DFT results

- wurtzite AlN with Ca on 25% of the cation sites and Ti on 25% of the cation sites, stress-free, one quasi-random Al24Ca12Ti12N48 cell: hybrid DFT (HSE06) (remark: the same calculation in r2SCAN+rVV10 missed its lab check) optical permittivity perpendicular to c 5.10, optical permittivity along c 5.22
- Lu-doped wurtzite AlN with Lu on 8.33% of cation sites, (0001) growth plane, +3% biaxial strain, disorder represented by a single quasi-random Al44Lu4N48 supercell: DFT (PBEsol) (remark: the same calculation in r2SCAN+rVV10 missed its lab check) optical permittivity perpendicular to c 4.88, optical permittivity along c 5.10
- Dy-doped wurtzite AlN with Dy on 33.3% of cation sites, zero stress, one Al32Dy16N48 special quasirandom structure (SQS): hybrid DFT (HSE06) (remark: the same calculation in r2SCAN+rVV10 missed its lab check) optical permittivity perpendicular to c 5.01, optical permittivity along c 5.11
- Mg-Ti co-doped wurtzite AlN with 8.33% Mg and 8.33% Ti on the cation sites, (0001) growth plane, +2% biaxial strain, disorder represented by a single quasi-random Al40Mg4Ti4N48 supercell: r2SCAN+rVV10 (remark: this method missed its lab check) optical permittivity perpendicular to c 4.64, optical permittivity along c 4.95
- Zn-Si co-doped wurtzite GaN with 8.33% Zn and 8.33% Si on the cation sites, (0001) growth plane, -2% biaxial strain, disorder represented by a single quasi-random Ga40Zn4Si4N48 supercell: DFT (r2SCAN) (remark: the same calculation in r2SCAN+rVV10 missed its lab check) optical permittivity perpendicular to c 5.21, optical permittivity along c 5.55
- Zn-Zr co-doped wurtzite GaN with 8.33% Zn and 8.33% Zr on the cation sites, zero stress, one Ga40Zn4Zr4N48 special quasirandom structure (SQS): DFT (r2SCAN) (remark: the same calculation in r2SCAN+rVV10 missed its lab check) optical permittivity perpendicular to c 5.74, optical permittivity along c 5.96
- wurtzite Al0.75Sc0.25N with Ga on 16.7% of the cation sites, (0001) film at 0% biaxial strain, one quasi-random Al28Sc12Ga8N48 cell: DFT (LDA) (remark: the same calculation in r2SCAN+rVV10 missed its lab check) optical permittivity perpendicular to c 5.33, optical permittivity along c 5.58
- Be-Sn co-doped wurtzite AlN with 16.7% Be and 16.7% Sn on the cation sites, zero stress, one Al32Be8Sn8N48 special quasirandom structure (SQS): r2SCAN+rVV10 (remark: this method missed its lab check) optical permittivity perpendicular to c 4.79, optical permittivity along c 5.01
- wurtzite AlN with Ca on 16.7% of the cation sites and Zr on 16.7% of the cation sites, (0001) film at -3% biaxial strain, one quasi-random Al32Ca8Zr8N48 cell: r2SCAN+rVV10 (remark: this method missed its lab check) optical permittivity perpendicular to c 5.13, optical permittivity along c 5.28
- Lu-doped wurtzite Al0.67Sc0.33N with Lu on 2.08% of cation sites, zero stress, one Al31Sc16LuN48 special quasirandom structure (SQS): r2SCAN+rVV10 (remark: this method missed its lab check) optical permittivity perpendicular to c 5.03, optical permittivity along c 5.26
- Mg-Hf co-doped wurtzite Al0.75Sc0.25N with 8.33% Mg and 8.33% Hf on the cation sites, zero stress, one Al28Sc12Hf4Mg4N48 special quasirandom structure (SQS): DFT (LDA) (remark: the same calculation in r2SCAN+rVV10 missed its lab check) optical permittivity perpendicular to c 5.45, optical permittivity along c 5.82
- wurtzite-structure Al0.75Sc0.25N with 6.25% cation-site occupancy by zirconium and 2.08% charge-compensating metal-site vacancies, (0001) growth plane, -2% biaxial strain, disorder represented by a single quasi-random Al32Sc12Zr3N48 supercell: DFT (r2SCAN) (remark: the same calculation in r2SCAN+rVV10 missed its lab check) optical permittivity perpendicular to c 5.00, optical permittivity along c 5.26